{"formula": "Si(100)-(2×1), with one H on each dimer atom", "case": "band of the wag of H bonded to Ru and Si (one mode per cell) at the reacting site after the step Si-H* + Ru(EtCp)(dmpd) → Si-Ru(EtCp)* + Hdmpd (dmpd = 2,4-dimethylpentadienyl), 1.2 nm² cell", "xc": "r²SCAN+rVV10", "remark": "not checked against measurements; the product may have lower forms", "out-of-plane IR intensity per cell [km/mol]": 1.4}